First-principles data

CsSnSb (cesium tin antimonide) (space group Pnma) was studied in r2SCAN+rVV10, where its volume equals 46 A^3/atom.
Within DFT-HSE06, NaCuTe (sodium copper telluride) (space group Pnma) is found to have a net magnetic moment μ of 0.0 Bohr magnetons per atom.